Crystal & Symmetry & System & Method & Remark & Result \\
\hline
tetragonal Co4Mn2SbTi & No. 129 & SL with (m, n) = (2, 2) & PET-OMat-S (machine-learned potential) & - & E_form -0.20 eV per atom \\
tetragonal ordered Cd0.5Zn0.5O & No. 123 & - & SevenNet-l3i5 (machine-learned potential) & - & V/N 12.2 Å³/atom \\
ZrClF & P63/mmc & - & PBEsol & - & calculated E_gap 0.00 eV \\
LaGe2 & P6/mmm & - & PBE & - & N(E) within ~0.4 eV of E_F 0.611 states/eV per atom \\
trigonal MoS3SeW & No. 156 & SL with (m, n) = (2, 2) & PBE+D3(BJ) & doubtful & m_e* 0.57 m₀ \\
S2Zr & - & isolated sheet, 2L, parallel, top-layer S over bottom-layer Zr & r2SCAN+rVV10 & - & conduction band minimum below the vacuum level 5.48 eV \\
Ni2SnBi & P-6m2 & 3 + 3 superlattice & r2SCAN & - & calculated E_gap 0.00 eV \\
SnGeS2Se2 & P3m1 & 2 + 2 superlattice & PBE+D3(BJ) & - & E_form -0.32 eV per atom \\
half-Heusler NiSiTi & - & - & TASK & - & harmonic average of the effective mass of holes over crystal directions 0.923 m₀ \\
monoclinic NiPdSe2Te2 & No. 3 & SL with (m, n) = (2, 2) & PET-OMat-S (machine-learned potential) & - & V/N 22.0 Å³/atom \\
cubic perovskite BaO3Zr & - & - & PBEsol+SOC & doubtful & harmonic average of the effective mass of holes over crystal directions 1.230 m₀ \\
trigonal AsCoNiP & No. 164 & SL with (m, n) = (2, 2) & SevenNet-0 (machine-learned potential) & - & bulk modulus 167 GPa \\
hexagonal C2CrFe & No. 187 & - & PBE & - & mass density 5.677 g/cm^3; avg. NN distance r_NN 1.936 Å; unit-cell parameter a 3.353 Å; lattice parameter c 3.962 Å; average distance between C and its 4 nearest neighbours 1.947 Å \\
tetragonal CoNiTa4 & No. 123 & SL with (m, n) = (1, 1) & PBEsol & - & mass density 13.77 g/cm^3; avg. NN distance r_NN 2.540 Å; unit-cell parameter a 4.155 Å; lattice parameter c 5.878 Å; average distance between Ni and its 8 nearest neighbours 2.552 Å; average distance between Co and its 8 nearest neighbours 2.538 Å \\
tetragonal ordered K0.5Na0.5Au & No. 123 & - & PBE & doubtful & N(E) within ~0.4 eV of E_F 0.155 states/eV per atom \\
monoclinic Se4SnTa & No. 10 & - & PBE & - & N(E) within ~0.4 eV of E_F 0.362 states/eV per atom \\
SnGe3S2Te2 & Pm & - & rev-vdW-DF2 & - & mass density 5.253 g/cm^3; avg. NN distance r_NN 2.554 Å; unit-cell parameter a 4.440 Å; lattice constant b 4.044 Å; lattice parameter c 11.55 Å; β angle of the conventional unit cell 90.76 degrees \\
trigonal AlCu2InNi2 & No. 156 & SL with (m, n) = (1, 1) & PET-OMat-S (machine-learned potential) & - & V/N 13.9 Å³/atom \\
trigonal NTaW & No. 156 & SL with (m, n) = (3, 3) & LDA & - & N(E) within ~0.4 eV of E_F 0.502 states/eV per atom \\
monoclinic Al2GaInO6 & No. 6 & SL with (m, n) = (2, 2) & r2SCAN & - & m_e* 0.33 m₀ \\
trigonal ordered Zn0.5Cd0.5Te & No. 156 & SL with (m, n) = (2, 2) & PBE & - & V/N 32.9 Å³/atom \\
tetragonal ordered In0.5Ga0.5Sb & No. 115 & SL with (m, n) = (3, 3) & PET-OMat-S (machine-learned potential) & - & Voigt–Reuss–Hill shear modulus 21.73 GPa; Young's modulus (Voigt–Reuss–Hill average) 55.08 GPa; Hill-averaged Poisson ratio 0.268; empirically estimated Vickers hardness 3.281 GPa; longitudinal wave speed c_L in a polycrystal 3.577 km s⁻¹; transverse acoustic velocity v_T in polycrystalline form 2.015 km s⁻¹ \\
orthorhombic ordered PdGe0.5Si0.5 & No. 31 & - & PBEsol & doubtful: it includes the strain energy of another functional's geometry & E_form -0.51 eV per atom \\
monoclinic AlGaIn2N6Sc2 & No. 8 & SL with (m, n) = (2, 2) & PET-OMat-S (machine-learned potential) & - & E_form -0.86 eV per atom \\
In2TeSe & - & sheet & optB88-vdW & doubtful: it includes the strain energy of another functional's geometry & E_form -0.37 eV per atom \\
AgPt & P3m1 & 4 + 4 superlattice & rSCAN & - & N(E) within ~0.4 eV of E_F 0.790 states/eV per atom \\
Ge2NbSiC2Sn2 & P3m1 & 1 + 1 superlattice & PBEsol & - & N(E) within ~0.4 eV of E_F 0.518 states/eV per atom \\
rhombohedral MgO3Sn & No. 160 & - & PBEsol & - & V/N 11.8 Å³/atom \\
monoclinic Ca2CsRbTe6Y2 & No. 12 & SL with (m, n) = (2, 2) & MACE-MPA-0 (machine-learned potential) & - & E_form -1.35 eV per atom \\
S2W & - & isolated sheet & r2SCAN+rVV10 & - & E_form -0.91 eV per atom \\
GaInSTe & - & isolated sheet & r2SCAN+D3(BJ)-ATM & doubtful & valence band maximum below the vacuum level 5.55 eV \\
LiGaS2 & P-3m1 & - & PBE+D3 & - & E_form -1.03 eV per atom \\